Within HSE06, SnGe3Se3Te (R3m) is found to have a mean atomic volume of 26 Å3/atom.
TaCo6Ge6 (P6/mmm) was studied in PET-OMat-S (machine-learned potential), where its lowest ω_opt(Γ) (< 0 if imaginary) equals -99.96 cm⁻¹.
Within r2SCAN, Fe4Co5Ni7 (P2/m) is found to have a density of states within about 0.4 eV of the Fermi energy of 0.640 states/eV per atom, a spin polarization near E_F of -59.11 % and a maximum site-projected spin moment of 3.077 μB.
Within rev-vdW-DF2, TaIr3Si2 (P4/mmm) is found to have a mean atomic volume of 14 Å3/atom.